Computed values

| compound | space group | system | functional | remark | result | experiment |
|---|---|---|---|---|---|---|
| gallium(II) sulfide | P6̄m2 | isolated sheet, layer number N = 1 | r2SCAN+rVV10 | - | CBM effective mass 0.55 mₑ | - |
| B2NP | R3m | - | DFT-PBEsol | - | unit cell dimension a 2.893 Å; c-axis lattice parameter 14.42 Å; volumetric mass density 3.175 g/cm^3; average distance from each atom to its closest neighbor 1.684 Å; shortest interatomic distance 1.574 Å | - |
| ilmenite NiTiO3 | R-3 | Fe substituting for Ni, 25% Fe | DFT (r2SCAN) | not the ground state | net magnetic moment of the simulation cell (spin only) 10 μB; largest local magnetic moment (spin contribution) 3.485 μB | - |
| ordered Mg₀.₂Zn₀.₈S(100) | I4̄ | 17.1 Å thick layer | PBEsol+D3 | - | ionisation energy 5.89 eV | - |
| K₃BiO₃ | P2₁3 | arsenic on the bismuth site, on 1 of 4 sublattice sites | PBE+D3(BJ) | - | substitutional energy -1.22 eV | - |
| molybdenum trioxide-II | P2₁/m | nitrogen on the oxygen site (2-fold site), 8.33% N substitution | HSE06@PBE | - | computed energy gap between occupied and unoccupied states 1.710 eV; net magnetic moment of the simulation cell (spin only) 1 μB; largest local magnetic moment (spin contribution) 0.277 μB | - |
| ordered WSe₁.₅Te₀.₅ | C2/m | - | HSE06@PBE | - | computed lowest direct band-gap energy E_dir 1.573 eV | - |
| Cs₂TiCl₃Br₃(112̄0) | R3m | 11.1 Å thick layer | DFT-PBEsol | - | conduction band minimum below the vacuum level 4.79 eV | - |
| cadmium tin arsenide | R3̄m | - | DFT (LDA) | - | E_f -0.02 eV per atom | CdSnAs2 (I-42d): formation enthalpy -60.7 kJ/mol |
| chromium antimony trisulfide | P3m1 | - | MACE-MPA-0 (machine-learned potential) | doubtful: it includes the strain energy of another functional's geometry | E_f -0.30 eV per atom | - |
| ordered Hf₀.₅Zr₀.₅SSe | P2/m | isolated sheet, 2 monolayers | DFT (LDA) | - | conduction band minimum below the vacuum level 5.59 eV | - |
| 2H-molybdenum disulfide | P6₃/mmc | chlorine on the sulfur site, +3.6% (0001) epitaxial strain, dopant fraction 1/16 | DFT-PBE | doubtful: it includes the strain energy of another functional's geometry | substitutional energy 1.09 eV | - |